[DLPNO-CCSD(T)/CBS//B3LYP-D4 plus ωB97M-V/SMD solvation with no outer waters and a literature proton hydration energy] [Zn(OH)(H2O)5]⁺ = [Zn(OH)2(H2O)3] + H2O + H⁺ (aqueous) (remark: the same calculation in ωB97M-V/SMD missed its lab check; the method's mean absolute error on like measurements is 4.4 log units): acid dissociation exponent at 25 °C = 7.7
[ωB97M-V/C-PCM//B3LYP-D4 with no outer waters and a literature proton hydration energy] the aqueous equilibrium [Ru(H2O)6]²⁺ ⇌ [Ru(OH)(H2O)5]⁺ + H⁺ (remark: the same calculation in ωB97M-V/SMD missed its lab check): acid dissociation exponent at 25 °C = 7.6
[LC-ωPBE-D3(BJ)/SMD//B3LYP-D4 with no outer waters and a literature proton hydration energy] acid–base equilibrium [Ce(H3SiO4)(H2O)7]²⁺ ⇌ H⁺ + [Ce(H3SiO4)(OH)(H2O)6]⁺ in aqueous medium, ligand, in any protonation state: silicate (remark: the same calculation in ωB97M-V/SMD missed its lab check; the method's mean absolute error on like measurements is 4.1 log units): acid dissociation exponent at 25 °C = 11.7
[PBE0-D3(BJ)/SMD//B3LYP-D4 with no outer waters and a literature proton hydration energy] reaction [WO2(C6H6O7)(OH)]⁻(aq) ⇌ [WO2(C6H5O7)(OH)]²⁻(aq) + H⁺(aq), ligand, in any protonation state: citrate (remark: the same calculation in ωB97M-V/SMD missed its lab check; the method's mean absolute error on like measurements is 4.1 log units): acid dissociation exponent at 25 °C = 0.6
[DLPNO-CCSD(T)/CBS//B3LYP-D4 plus ωB97M-V/SMD solvation with no outer waters and a literature proton hydration energy] acid–base equilibrium [Pt(OH)2(H2O)4]²⁺ ⇌ H⁺ + [Pt(OH)3(H2O)3]⁺ in aqueous medium (remark: the same calculation in ωB97M-V/SMD missed its lab check; the method's mean absolute error on like measurements is 4.4 log units): acid dissociation exponent at 25 °C = -8.1
[PBE0-D3(BJ)/SMD//B3LYP-D4 with no outer waters and a literature proton hydration energy] [Cu(C2HO4)(H2O)5]⁺ = [Cu(C2O4)(H2O)4] + H2O + H⁺ (aqueous), ligand, in any protonation state: oxalate (remark: the same calculation in ωB97M-V/SMD missed its lab check; the method's mean absolute error on like measurements is 4.1 log units): acid dissociation exponent at 25 °C = -3.4
[PBE0-D3(BJ)/SMD//B3LYP-D4 with no outer waters and a literature proton hydration energy] reaction [NbOF2(OH)2(H2O)]⁻(aq) ⇌ [NbOF2(OH)3]²⁻(aq) + H⁺(aq) (remark: the same calculation in ωB97M-V/SMD missed its lab check; the method's mean absolute error on like measurements is 4.1 log units): acid dissociation exponent at 25 °C = 13.8
[r2SCAN-D4/SMD//B3LYP-D4 with 12 explicit outer waters] the aqueous equilibrium [VO(OH)3] ⇌ [VO2(OH)2]⁻ + H⁺ (remark: the same calculation in ωB97M-V/SMD missed its lab check; the method's mean absolute error on like measurements is 2.6 log units): acid dissociation exponent at 25 °C = 1.3
[ωB97M-V/SMD//B3LYP-D4 with 12 explicit outer waters] C4H6NO4⁻ = C4H5NO4²⁻ + H⁺ in water, ligand, in any protonation state: iminodiacetate (remark: the method's mean absolute error on like measurements is 1.1 log units; a structure keeps a stray imaginary mode): acid dissociation exponent at 25 °C = 8.2, standard Gibbs free energy change for the reaction at 25 °C = 46.6 kJ mol⁻¹
[r2SCAN-D4/SMD//B3LYP-D4 with 12 explicit outer waters] aqueous-phase deprotonation [Cr(C3H4N2)(H2O)5]³⁺ → [Cr(C3H4N2)(OH)(H2O)4]²⁺ + H⁺, ligand, in any protonation state: pyrazole (remark: the same calculation in ωB97M-V/SMD missed its lab check; the method's mean absolute error on like measurements is 2.6 log units): acid dissociation exponent at 25 °C = 0.2
[r2SCAN-D4/SMD//B3LYP-D4 with 12 explicit outer waters] acid dissociation [AsCl(OH)2] ⇌ [AsOCl(OH)]⁻ + H⁺ in water (remark: the same calculation in ωB97M-V/SMD missed its lab check; the method's mean absolute error on like measurements is 2.6 log units): acid dissociation exponent at 25 °C = 5.2
[LC-ωPBE-D3(BJ)/SMD//B3LYP-D4 with no outer waters and a literature proton hydration energy] reaction [WO(OH)4(H2O)]⁻(aq) ⇌ [WO(OH)5]²⁻(aq) + H⁺(aq) (remark: the same calculation in ωB97M-V/SMD missed its lab check; the method's mean absolute error on like measurements is 4.1 log units): acid dissociation exponent at 25 °C = 18.2
[ωB97M-V/SMD//B3LYP-D4 with 12 explicit outer waters plus a DLPNO-CCSD(T) correction found without them] acid dissociation [InCl3(H2O)3] ⇌ [InCl3(OH)(H2O)2]⁻ + H⁺ in water (remark: the same calculation in ωB97M-V/SMD missed its lab check; the method's mean absolute error on like measurements is 1.9 log units): acid dissociation exponent at 25 °C = 4.9
[DLPNO-CCSD(T)/CBS//B3LYP-D4 plus ωB97M-V/SMD solvation with no outer waters and a literature proton hydration energy] acid dissociation [Zr(C2H4NO2)(OH)3(H2O)] ⇌ [Zr(C2H4NO2)(OH)4]⁻ + H⁺ in water, ligand, in any protonation state: glycinate (remark: the same calculation in ωB97M-V/SMD missed its lab check; the method's mean absolute error on like measurements is 4.4 log units): acid dissociation exponent at 25 °C = 9.1
[r2SCAN-D4/SMD//B3LYP-D4 with 12 explicit outer waters] C4H5O5⁻ = C4H4O5²⁻ + H⁺ in water, ligand, in any protonation state: L-malate (remark: the method's mean absolute error on like measurements is 2.0 log units): acid dissociation exponent at 25 °C = 2.2
[r2SCAN-D4/SMD//B3LYP-D4 with no outer waters and a literature proton hydration energy] acid–base equilibrium [CeO(H2O)6]²⁺ ⇌ H⁺ + [Ce(OH)3(H2O)4]⁺ in aqueous medium (remark: the same calculation in ωB97M-V/SMD missed its lab check; the method's mean absolute error on like measurements is 4.0 log units): acid dissociation exponent at 25 °C = 2.8
[PBE0-D3(BJ)/SMD//B3LYP-D4 with no outer waters and a literature proton hydration energy] aqueous-phase deprotonation [Mn(NH3)(H2O)5]³⁺ → [Mn(NH3)(OH)(H2O)4]²⁺ + H⁺ (remark: the same calculation in ωB97M-V/SMD missed its lab check; the method's mean absolute error on like measurements is 4.1 log units): acid dissociation exponent at 25 °C = -7.3
[ωB97M-V/SMD//B3LYP-D4 with 12 explicit outer waters] acid dissociation [Pt(OH)4(H2O)2] ⇌ [Pt(OH)5(H2O)]⁻ + H⁺ in water (remark: this method missed its lab check; the method's mean absolute error on like measurements is 1.6 log units): acid dissociation exponent at 25 °C = 5.1, standard Gibbs free energy change for the reaction at 25 °C = 29.3 kJ mol⁻¹
[LC-ωPBE-D3(BJ)/SMD//B3LYP-D4 with no outer waters and a literature proton hydration energy] the aqueous equilibrium [Ce(C6H5O2)(H2O)7]²⁺ ⇌ [Ce(C6H4O2)(H2O)7]⁺ + H⁺, ligand, in any protonation state: catecholate (remark: the same calculation in ωB97M-V/SMD missed its lab check; the method's mean absolute error on like measurements is 4.1 log units): acid dissociation exponent at 25 °C = 9.0
[LC-ωPBE-D3(BJ)/SMD//B3LYP-D4 with no outer waters and a literature proton hydration energy] solution-phase equilibrium [P(OH)4]⁺ ⇄ [PO(OH)3] + H⁺ (solvent: water) (remark: the same calculation in ωB97M-V/SMD missed its lab check; the method's mean absolute error on like measurements is 4.1 log units): acid dissociation exponent at 25 °C = -9.7
[ωB97M-V/C-PCM//B3LYP-D4 with no outer waters and a literature proton hydration energy] acid–base equilibrium [Ru(NH3)(H2O)5]²⁺ ⇌ H⁺ + [Ru(NH3)(OH)(H2O)4]⁺ in aqueous medium (remark: the same calculation in ωB97M-V/SMD missed its lab check): acid dissociation exponent at 25 °C = 9.3
[ωB97M-V/C-PCM//B3LYP-D4 with no outer waters and a literature proton hydration energy] acid–base equilibrium [Ru(C2H3N3)(H2O)5]²⁺ ⇌ H⁺ + [Ru(C2H2N3)(H2O)5]⁺ in aqueous medium, ligand, in any protonation state: 1,2,4-triazole (remark: the same calculation in ωB97M-V/SMD missed its lab check): acid dissociation exponent at 25 °C = 4.2
[ωB97M-V/SMD//B3LYP-D4 with 12 explicit outer waters] acid dissociation [TaO(OH)3(H2O)2] ⇌ [TaO(OH)4(H2O)]⁻ + H⁺ in water (remark: this method missed its lab check; the method's mean absolute error on like measurements is 1.6 log units): acid dissociation exponent at 25 °C = 7.2, standard Gibbs free energy change for the reaction at 25 °C = 40.9 kJ mol⁻¹
[r2SCAN-D4/SMD//B3LYP-D4 with 12 explicit outer waters] [In(C6H5O2)(H2O)5]²⁺ = [In(C6H4O2)(H2O)4]⁺ + H2O + H⁺ (aqueous), ligand, in any protonation state: catecholate (remark: the same calculation in ωB97M-V/SMD missed its lab check; the method's mean absolute error on like measurements is 2.6 log units): acid dissociation exponent at 25 °C = -1.3
[ωB97M-V/SMD//B3LYP-D4 with 12 explicit outer waters] aqueous equilibrium [Sc(H2O)7]³⁺ ⇌ [Sc(OH)(H2O)5]²⁺ + H2O + H⁺ (remark: this method missed its lab check; the method's mean absolute error on like measurements is 1.6 log units): acid dissociation exponent at 25 °C = 2.4, standard Gibbs free energy change for the reaction at 25 °C = 13.5 kJ mol⁻¹
[ωB97M-V/C-PCM//B3LYP-D4 with no outer waters and a literature proton hydration energy] the aqueous equilibrium [CrF(H2O)5]²⁺ ⇌ [CrF(OH)(H2O)4]⁺ + H⁺ (remark: the same calculation in ωB97M-V/SMD missed its lab check): acid dissociation exponent at 25 °C = -4.4
[r2SCAN-D4/SMD//B3LYP-D4 with no outer waters and a literature proton hydration energy] the aqueous equilibrium [Cu(C6H5O7)(H2O)3]⁻ ⇌ [Cu(C6H5O7)(OH)(H2O)]²⁻ + H2O + H⁺, ligand, in any protonation state: citrate (remark: the same calculation in ωB97M-V/SMD missed its lab check; the method's mean absolute error on like measurements is 4.0 log units): acid dissociation exponent at 25 °C = 8.9
[r2SCAN-D4/SMD//B3LYP-D4 with no outer waters and a literature proton hydration energy] acid–base equilibrium [Y(HO2)(H2O)6]²⁺ ⇌ H⁺ + [Y(HO2)(OH)(H2O)5]⁺ in aqueous medium, ligand, in any protonation state: peroxide (remark: the same calculation in ωB97M-V/SMD missed its lab check; the method's mean absolute error on like measurements is 4.0 log units): acid dissociation exponent at 25 °C = 9.6